When the (100) surface of Ge4Si [C2/m] (11.5 Å film, hydrogen-capped) is calculated with r2SCAN, the electron affinity is 3.44 eV.
We ran HSEsol on a (1 0 1)-oriented surface of V3Cr2Ru [P4/mmm, no. 123] (5.5-Å-thick slab) (remark: doubtful: it includes the strain energy of another functional's geometry) and found that its surface energy is 3.77 J/m2.
We ran r²SCAN-L on the In(Mo) defect in TaMoN [P4/nmm, no. 129] (1/8 substitution) (remark: doubtful: it includes the strain energy of another functional's geometry) and found that its substitution energy is 2.45 eV.
When Ti substituting for Ta in Ta2IrGa3 [P63/mmc] (1 in 12) is calculated with r2SCAN, the density of states within about 0.4 eV of the Fermi level is 0.497 states/eV per atom.
We ran EV93 on ZrPd5Ag2 [I4/mmm, no. 139] and found that its calculated band gap is 0.00 eV.
We ran EV93 on a (11-20)-oriented surface of Al4AsSb3 [P3m1, no. 156] (10.6-Å-thick slab) and found that its electron affinity is 3.40 eV.
We ran PBEsol+DMFT on a (1 0 0)-oriented surface of MnFeHfSi2 [I-4m2, no. 119] (3.7-Å-thick slab) and found that its largest lasting moment of a d shell in the paramagnet is 2.491 μB and its largest instantaneous moment of a d shell is 2.917 μB.
We ran PBEsol on LaYAgZn [P4mm, no. 99] and found that its volume is 24.0 Å³/atom.